When PbAu2Cl8 in I422 is calculated with PBEsol, with HSE06's band energies, the basal-plane hole mobility (tetragonal, trigonal or hexagonal crystal) is 2 cm2/V·s and the acoustic-phonon contribution to the hole resistivity, to the nearest 5% is 0.0 %.